Computed values

Hf2TaNb5S12 (space group No. 1) | GGA-PBEsol | average electron effective mass: 0.41 mₑ
SrNbF7 (space group No. 11) | GGA-PBEsol (remark: doubtful) | average electron effective mass: 8.74 mₑ
Ge3PO4F3 (space group No. 1) | GGA-PBEsol (remark: doubtful) | average electron effective mass: 1.34 mₑ
Pb3GeS3Se (space group No. 47) | mBEEF | average electron effective mass: 0.18 mₑ